Calculated properties

At the RPBE//rev-vdW-DF2 level, CH3C(O)NC/Ru(10-15) (remark: the same calculation in rev-vdW-DF2 missed its lab check) shows a formation energy w.r.t. CH4(g) + NH3(g) + H2O(g) + H2(g) of 4.17 eV.